Computed values

According to r2SCAN, an O atom (bonded to 2 In and 1 Ga; to 3 In without the defect; 3.65 Å from the defect) at interstitial H (charge -1; as a hydroxyl; nearest metals Zn at 2.5 Å, In at 2.5 Å, In at 2.6 Å, Zn at 2.6 Å and In at 3.6 Å) in low-density a-InGaZnO4 (ρ = 5.24 g/cm³) (remark: not checked against measurements; a learned potential made the glass; metals trap two of the electrons, and in HSE06 such forms are almost never as stable as charge +1; includes a lasting rearrangement of the glass; without the cell's charged background, about 0.2 eV higher per unit of positive charge; with the core hole its sign may differ) has an initial-state O 1s binding-energy shift (relative to its element's mean in the defect-free film) of -0.07 eV and an initial-state O 1s binding-energy shift (relative to the same atom without the defect) of 0.09 eV.